{"formula": "Co12Sc2P7", "sg": "P-6, #174", "case": "V_Sc⁰ (12-fold site), 42-atom supercell", "xc": "PBEsol", "remark": "doubtful: the average over energy may be far from the value at the Fermi level itself, and can even change the other way", "density of states within about 0.4 eV of the Fermi level [states/eV per atom]": 0.714, "spin polarisation near the Fermi level [%]": 0.10}
{"formula": "TaRh7", "sg": "Fm-3m", "case": "neutral Ta-on-Rh antisite (next to 12 Rh), 32-atom cell", "xc": "PBEsol", "density of states within about 0.4 eV of the Fermi level [states/eV per atom]": 1.005}
{"formula": "germanium-III (100) surface", "case": "hydrogen-terminated film, 14.8 Å thick", "xc": "WC", "ionization energy [eV]": 4.85}
{"formula": "TaNbCrRu", "sg": "P4mm", "case": "(110) surface, 6.6 Å film", "xc": "HSE06", "net moment [μB/atom]": 0.46}
{"formula": "Zr3S2Se4", "case": "Sb_Se (site 1 of 2) in a sheet, 1 out of 12", "xc": "PBEsol", "remark": "doubtful", "substitution energy [eV]": 2.43}
{"formula": "In5Ti2Zr", "sg": "I4/mmm, #139", "xc": "PET-OMat-S (machine-learned potential)", "volume [Å³/atom]": 21.0}
{"formula": "ZnCd2MgSe4 (11-20) surface", "sg": "P3m1, #156", "case": "film thickness 8.4 Å", "xc": "PBEsol", "electron affinity [eV]": 4.05}
{"formula": "Ga2PtMgSr (100) surface", "sg": "Imm2, #44", "case": "film thickness 6.5 Å", "xc": "HSE03", "density of states within about 0.2 eV of the Fermi level [states/eV per atom]": 0.530}